Calculated properties

| crystal | space group | system | theory | calculated band gap [eV] | expt. |
|---|---|---|---|---|---|
| IrNbGe | Pnma, orthorhombic | - | PBE | 0.00 | - |
| Ni₂PtCoCu₄ | P4/mmm, tetragonal | - | PBEsol | 0.00 | - |
| CdCaF₄ | P4/mmm, tetragonal | (100) plane strained biaxially by -0.8% | HSE06 | 6.20 | - |
| TiZrPb₂O₆ | I4mm, tetragonal | under uniaxial strain of +1% in the [100] direction | BLYP | 2.30 | - |
| InSb3Se6 | - | sheet | PBEsol | 0.51 | - |
| ordered Sc₀.₅Al₀.₅N | R3̄m, rhombohedral | (112̄0) plane strained biaxially by +1% | TPSS | 0.83 | - |
| In2GaAlO6 | P-6m2 | -3% biaxial strain in the (0001) plane | GW (G₀W₀@PBE) | 3.44 | - |
| Ba₄RbSb₃O | I4/mcm, tetragonal | - | r2SCAN | 1.18 | - |
| beta-tridymite SiO2 | P63/mmc | +1.2% biaxial strain in the (0001) plane | AM05 | 6.03 | unstrained SiO2 (amorphous, fused silica): band gap = 9.0 eV (298 K) |
| InGaS2 | P63mc | on the lattice of InGaSe2 | r²SCAN+rVV10 | 0.86 | - |
| PtCoRuSi₆ | Imm2, orthorhombic | (100) plane strained biaxially by +0.5% | WC | 0.00 | - |
| Sn₃SSe₅ | - | ultrathin sheet | RPBE | 0.93 | - |